Calculated properties

NbTaK₂O₆ (#160) (at 4 GPa) was studied in HSE06, where its theoretical smallest direct gap equals 3.391 eV.
Ge₂SSe (#31) (at 4.5 GPa) was studied in rVV10 (remark: without LO-TO splitting), where its highest zone-center phonon frequency equals 284 cm⁻¹.